Simulation summary

Compound & Space group & Theory & Remark & Result \\
\hline
Cs2HgCdF6 & Fm-3m & r2SCAN & - & crystal density 6.19 g/cm^3; decomposition energy ΔE$_d$ (compound minus competing phases) 1 meV/atom; E$_{coh}$ 3.28 eV atom⁻¹ \\
CoMgCaH$_5$ & #129 & r2SCAN & - & crystal density 2.87 g/cm^3; decomposition energy ΔE$_d$ (compound minus competing phases) 20 meV/atom; E$_{coh}$ 2.95 eV atom⁻¹ \\
CsZnCrSe3 & Cmcm & r2SCAN+rVV10 & the magnetic order is undecided & maximum local magnetic moment 3.03 μ_B; μ$_{0M}$ 0.23 T; energetic preference for ferromagnetism over the lowest-lying alternative ordering 1 meV per magnetic atom \\
MoV$_2$Ti & #216 & PBE & - & volume 14.8 Å³ per atom \\